1. CO/(2×2)-O/Ru(0001) with a quarter monolayer of hcp-site O, coverage 0.99 per nm², intact: RPBE min. d(C–Ru), adsorbate C to surface Ru 1.90 angstrom